Computed values

monoclinic HfO2 in P2_1/c, substitutional Ca impurity at the Hf site neighboring a substitutional N impurity at the O site (Ca_{Hf}–N_{O}) by r2SCAN (remark: the host may rearrange around Ca_Hf–N_O(+4); Ca_Hf–N_O(+4) may not be converged; the host may rearrange around Ca_Hf(0)) → pair binding energy ((Ca_{Hf}-N_{O})^+4 from Ca_{Hf}^0 + N_{O}^+4, isolated defects minus complex) 1.80 eV
sapphire (Al2O3), substitutional C impurity at the Al site neighboring a substitutional Y impurity at the Al site (C_{Al}–Y_{Al}) by HSE06 → pair binding energy (EF = Ev + Eg/2, isolated defects minus complex) 0.51 eV, pair binding energy (neutral defects, isolated defects minus complex) 0.58 eV
4H-SiC, Si antisite on the C site neighboring a C vacancy defect (Si_{C}–Vac_{C}) by HSE06 (remark: Si_C–v_C can rearrange into a lower defect) → pair binding energy (p-type limit, EF = Ev, isolated defects minus complex) 0.33 eV, pair binding energy (EF = Ev + Eg/2, isolated defects minus complex) 1.25 eV, pair binding energy (neutral defects, isolated defects minus complex) 1.52 eV
rutile GeO2, substitutional Ga impurity at the Ge site neighboring a substitutional N impurity at the O site (Ga_{Ge}–N_{O}) by PBE0 (remark: Ga_Ge–N_O(+4) may not be converged; the host may rearrange around N_O(+4)) → pair binding energy ((Ga_{Ge}-N_{O})^+4 from Ga_{Ge}^0 + N_{O}^+4, isolated defects minus complex) 3.38 eV
m-ZrO2, substitutional C impurity at the O site neighboring F in an interstitial position (C_{O}–F_{i}) by HSE06 (remark: C_O–F_i(+3) can rearrange into a lower defect; C_O–F_i can rearrange into a lower defect; F_i can rearrange into a lower defect) → pair binding energy (EF = Ev + Eg/2, isolated defects minus complex) 2.41 eV
bixbyite In2O3 in Ia-3, substitutional Zn impurity at the In site neighboring an In vacancy defect (Zn_{In}–Vac_{In}) by r2SCAN (remark: the host may rearrange around Zn_In–v_In(+2); the host may rearrange around Zn_In(+1); the host may rearrange around v_In(+1)) → pair binding energy ((Zn_{In}-Vac_{In})^+2 from Zn_{In}^+1 + Vac_{In}^+1, isolated defects minus complex) 0.70 eV
InGaZnO4 in P2/m, substitutional N impurity at the O site neighboring a Zn vacancy defect (N_{O}–Vac_{Zn}), modeled as an ordered alloy by HSE06 (remark: the host may rearrange around N_O–v_Zn(+5); N_O–v_Zn(+5) may not be converged; N_O–v_Zn can rearrange into a lower defect; N_O(+5) may not be converged; the host may rearrange around v_Zn(+1); a lower state of v_Zn(+1) may be missing) → pair binding energy (p-type limit, EF = Ev, isolated defects minus complex) 3.34 eV
2H-AlN, substitutional Li impurity at the Al site neighboring a N vacancy defect (Li_{Al}–Vac_{N}) by HSE06 → pair binding energy ((Li_{Al}-Vac_{N})^+2 from Li_{Al}^0 + Vac_{N}^+2, isolated defects minus complex) 2.74 eV, pair binding energy ((Li_{Al}-Vac_{N})^+1 from Li_{Al}^0 + Vac_{N}^+1, isolated defects minus complex) 3.35 eV, pair binding energy ((Li_{Al}-Vac_{N})^0 from Li_{Al}^-1 + Vac_{N}^+1, isolated defects minus complex) 2.51 eV, pair binding energy ((Li_{Al}-Vac_{N})^-1 from Li_{Al}^-2 + Vac_{N}^+1, isolated defects minus complex) 2.25 eV, pair binding energy ((Li_{Al}-Vac_{N})^-2 from Li_{Al}^-2 + Vac_{N}^0, isolated defects minus complex) 1.03 eV
ordered Hf0.5Zr0.5O2 in Pc, substitutional Al impurity at the Zr site neighboring a substitutional Al impurity at the Zr site (Al_{Zr}–Al_{Zr}), modeled as an ordered alloy by HSE06 (remark: the host may rearrange around Al_Zr–Al_Zr(0)) → pair binding energy (neutral defects, isolated defects minus complex) 1.40 eV
alpha-quartz SiO2, substitutional C impurity at the O site neighboring an O vacancy defect (C_{O}–Vac_{O}) by HSE06 (remark: the host may rearrange around C_O–v_O(+4); C_O–v_O(+4) may not be converged) → pair binding energy (p-type limit, EF = Ev, isolated defects minus complex) -2.19 eV
bromellite (BeO), substitutional F impurity at the O site neighboring a Be vacancy defect (F_{O}–Vac_{Be}) by r2SCAN → pair binding energy ((F_{O}-Vac_{Be})^+2 from F_{O}^+1 + Vac_{Be}^+1, isolated defects minus complex) 0.07 eV, pair binding energy ((F_{O}-Vac_{Be})^+1 from F_{O}^+1 + Vac_{Be}^0, isolated defects minus complex) 1.23 eV, pair binding energy ((F_{O}-Vac_{Be})^0 from F_{O}^+1 + Vac_{Be}^-1, isolated defects minus complex) 1.83 eV, pair binding energy ((F_{O}-Vac_{Be})^-1 from F_{O}^+1 + Vac_{Be}^-2, isolated defects minus complex) 2.45 eV, pair binding energy ((F_{O}-Vac_{Be})^-3 from F_{O}^-1 + Vac_{Be}^-2, isolated defects minus complex) -0.15 eV
wurtzite GaN in P6_3mc, substitutional Be impurity at the Ga site neighboring a substitutional Si impurity at the Ga site (Be_{Ga}–Si_{Ga}) by HSE06 → pair binding energy (p-type limit, EF = Ev, isolated defects minus complex) 0.07 eV, pair binding energy (EF = Ev + Eg/2, isolated defects minus complex) 0.48 eV, pair binding energy (n-type limit, EF = Ec, isolated defects minus complex) 0.48 eV, pair binding energy (neutral defects, isolated defects minus complex) 3.27 eV
monoclinic Ga2O3, substitutional Li impurity at the Ga site neighboring a substitutional Ti impurity at the Ga site (Li_{Ga}–Ti_{Ga}) by r2SCAN → pair binding energy ((Li_{Ga}-Ti_{Ga})^+2 from Li_{Ga}^+1 + Ti_{Ga}^+1, isolated defects minus complex) -0.01 eV, pair binding energy ((Li_{Ga}-Ti_{Ga})^+1 from Li_{Ga}^0 + Ti_{Ga}^+1, isolated defects minus complex) 0.54 eV, pair binding energy ((Li_{Ga}-Ti_{Ga})^0 from Li_{Ga}^-1 + Ti_{Ga}^+1, isolated defects minus complex) 0.88 eV, pair binding energy ((Li_{Ga}-Ti_{Ga})^-1 from Li_{Ga}^-2 + Ti_{Ga}^+1, isolated defects minus complex) 1.28 eV
diamond-cubic Ge in Fd-3m, Sn substitutional neighboring a Ge vacancy (Sn_{Ge}–Vac_{Ge}) by HSE06 → pair binding energy ((Sn_{Ge}-Vac_{Ge})^-1 from Sn_{Ge}^0 + Vac_{Ge}^-1, isolated defects minus complex) 0.93 eV, pair binding energy ((Sn_{Ge}-Vac_{Ge})^-2 from Sn_{Ge}^0 + Vac_{Ge}^-2, isolated defects minus complex) 0.92 eV
β-Si3N4 in P63/m, Mg on Si's site next to P on Si's site by r2SCAN → pair binding energy ((Mg_{Si}-P_{Si})^0 from Mg_{Si}^-1 + P_{Si}^+1, isolated defects minus complex) 1.01 eV, pair binding energy ((Mg_{Si}-P_{Si})^-1 from Mg_{Si}^-2 + P_{Si}^+1, isolated defects minus complex) 1.51 eV, pair binding energy ((Mg_{Si}-P_{Si})^-3 from Mg_{Si}^-2 + P_{Si}^-1, isolated defects minus complex) -0.37 eV
HfSiO4 in I4_1/amd, substitutional P impurity at the Si site neighboring a substitutional Y impurity at the Hf site (P_{Si}–Y_{Hf}) by r2SCAN (remark: some electrons of P_Si–Y_Hf(-4) may be the host's own; P_Si–Y_Hf(-4) may not be converged; some electrons of P_Si(-3) may be the host's own) → pair binding energy ((P_{Si}-Y_{Hf})^-4 from P_{Si}^-3 + Y_{Hf}^-1, isolated defects minus complex) -0.60 eV
cubic Sc2O3, substitutional N impurity at the O site neighboring an O vacancy defect (N_{O}–Vac_{O}) by HSE06 (remark: N_O–v_O(+6) may not be converged) → pair binding energy (Fermi level at the host's own trapped hole's level, isolated defects minus complex) -1.53 eV
Si2N2O in Cmc2_1, N vacancy defect neighboring a Si vacancy defect (Vac_{N}–Vac_{Si}) by r2SCAN (remark: v_N–v_Si(-1) can rearrange into a lower defect; v_N–v_Si can rearrange into a lower defect; v_N can rearrange into a lower defect; the host may rearrange around v_Si(-2); v_Si can rearrange into a lower defect) → pair binding energy ((Vac_{N}-Vac_{Si})^-1 from Vac_{N}^+1 + Vac_{Si}^-2, isolated defects minus complex) 5.06 eV
zinc-blende AlAs in F-43m, Te on As's site next to a vacancy of As by HSE06 (remark: Te_As–v_As can rearrange into a lower defect) → pair binding energy ((Te_{As}-Vac_{As})^+2 from Te_{As}^+1 + Vac_{As}^+1, isolated defects minus complex) -0.08 eV, pair binding energy ((Te_{As}-Vac_{As})^0 from Te_{As}^+1 + Vac_{As}^-1, isolated defects minus complex) 0.67 eV
2H-MoS2 in P63/mmc, P on S's site next to a vacancy of Mo by HSE06 (remark: P_S–v_Mo(-1) can rearrange into a lower defect; P_S–v_Mo can rearrange into a lower defect) → pair binding energy (EF = Ev + Eg/2, isolated defects minus complex) 0.91 eV
diamond cubic Si, Al substitutional neighboring an As substitutional (Al_{Si}–As_{Si}) by HSE06 → pair binding energy ((Al_{Si}-As_{Si})^0 from Al_{Si}^-1 + As_{Si}^+1, isolated defects minus complex) 0.82 eV
rutile SnO2, substitutional Zn impurity at the Sn site neighboring a substitutional Zn impurity at the Sn site (Zn_{Sn}–Zn_{Sn}) by PBE0 (remark: the host may rearrange around Zn_Sn–Zn_Sn(+2)) → pair binding energy ((Zn_{Sn}-Zn_{Sn})^+2 from Zn_{Sn}^+1 + Zn_{Sn}^+1, isolated defects minus complex) 1.06 eV
anatase TiO2 in I4_1/amd, substitutional F impurity at the O site neighboring a Ti vacancy defect (F_{O}–Vac_{Ti}) by HSE06 (remark: the host may rearrange around F_O–v_Ti(0); the host may rearrange around v_Ti(0)) → pair binding energy (neutral defects, isolated defects minus complex) 2.14 eV
hexagonal La2O3 in P-3m1, substitutional F impurity at the O site neighboring a substitutional Zr impurity at the La site (F_{O}–Zr_{La}) by HSE06 → pair binding energy (Fermi level at the host's own trapped hole's level, isolated defects minus complex) 0.05 eV, pair binding energy (EF = Ev + Eg/2, isolated defects minus complex) 0.05 eV
B4 ZnO, substitutional Al impurity at the Zn site neighboring a substitutional Cl impurity at the O site (Al_{Zn}–Cl_{O}) by HSE06 → pair binding energy ((Al_{Zn}-Cl_{O})^+2 from Al_{Zn}^+1 + Cl_{O}^+1, isolated defects minus complex) -0.90 eV
cubic Y2O3 in Ia-3, Si on Y's site next to a vacancy of Y by r2SCAN (remark: the host may rearrange around Si_Y–v_Y(-4); Si_Y–v_Y(-4) may not be converged) → pair binding energy ((Si_{Y}-Vac_{Y})^-4 from Si_{Y}^-1 + Vac_{Y}^-3, isolated defects minus complex) 0.19 eV
rock-salt MgO, substitutional Sc impurity at the Mg site neighboring H in an interstitial position (Sc_{Mg}–H_{i}) by r2SCAN → pair binding energy ((Sc_{Mg}-H_{i})^+2 from Sc_{Mg}^+1 + H_{i}^+1, isolated defects minus complex) -0.36 eV, pair binding energy ((Sc_{Mg}-H_{i})^0 from Sc_{Mg}^+1 + H_{i}^-1, isolated defects minus complex) 1.39 eV
c-BN, substitutional Be impurity at the B site neighboring a substitutional C impurity at the B site (Be_{B}–C_{B}) by PBE0 → pair binding energy ((Be_{B}-C_{B})^0 from Be_{B}^-1 + C_{B}^+1, isolated defects minus complex) 0.82 eV, pair binding energy ((Be_{B}-C_{B})^-2 from Be_{B}^-1 + C_{B}^-1, isolated defects minus complex) -0.20 eV
2H-WS2, substitutional N impurity at the S site neighboring a W vacancy defect (N_{S}–Vac_{W}) by HSE06 → pair binding energy ((N_{S}-Vac_{W})^0 from N_{S}^0 + Vac_{W}^0, isolated defects minus complex) -0.02 eV, pair binding energy ((N_{S}-Vac_{W})^-1 from N_{S}^-1 + Vac_{W}^0, isolated defects minus complex) 0.01 eV, pair binding energy ((N_{S}-Vac_{W})^-2 from N_{S}^-1 + Vac_{W}^-1, isolated defects minus complex) -0.53 eV
zinc-blende ZnSe, substitutional N impurity at the Se site neighboring H in an interstitial position (N_{Se}–H_{i}) by HSE06 → pair binding energy (p-type limit, EF = Ev, isolated defects minus complex) 2.19 eV, pair binding energy (EF = Ev + Eg/2, isolated defects minus complex) 2.19 eV, pair binding energy (n-type limit, EF = Ec, isolated defects minus complex) 0.79 eV, pair binding energy (neutral defects, isolated defects minus complex) 4.42 eV